First-principles data

Q: What does r2SCAN meta-GGA give for trigonal AlHfTe₂ (P-3m1, #164)?
A: The ΔH_f is -0.37 eV/atom.

Task: estimate the r2SCAN meta-GGA result for orthorhombic TiMoN₂ (Pnma, #62).
Answer: ΔH_f -1.18 eV/atom

Q: What does r2SCANh give for Mg10Mn3O16 (C2/m)?
A: The ΔH_f is -2.69 eV/atom.

Task: estimate the r2SCAN meta-GGA result for trigonal Zr₆Hg₆C₅ (P-3m1, #164).
Answer: ΔH_f -0.64 eV/atom

Task: estimate the r2SCAN meta-GGA result for tetragonal Li₂CuGa₄ (P4/mmm, #123).
Answer: ΔH_f -0.17 eV/atom

Task: estimate the r2SCANh result for cubic DyPdSb (F-43m, #216).
Answer: ΔH_f -1.34 eV/atom

Task: estimate the HSE06 hybrid DFT result for cubic YBi₂Mn₃O₁₁ (Pn-3, #201).
Answer: ΔH_f -1.73 eV/atom

Task: estimate the r2SCAN meta-GGA result for trigonal ZrAl₄C₄ (P-3m1, #164).
Answer: ΔH_f -0.39 eV/atom

Q: What does r2SCAN meta-GGA give for monoclinic Ga₁₅MoN₁₆ (Cm, #8)?
A: The ΔH_f is -0.54 eV/atom.

Q: What does r2SCAN meta-GGA give for inverse spinel magnesium orthostannate (Imma, #74)?
A: The ΔH_f is -2.51 eV/atom.

Task: estimate the r2SCAN meta-GGA result for cubic Ag₃VTe₄ (P-43m, #215).
Answer: ΔH_f -0.21 eV/atom

Task: estimate the HSE06 hybrid DFT result for Hf3GeO8 (I-42m).
Answer: ΔH_f -3.15 eV/atom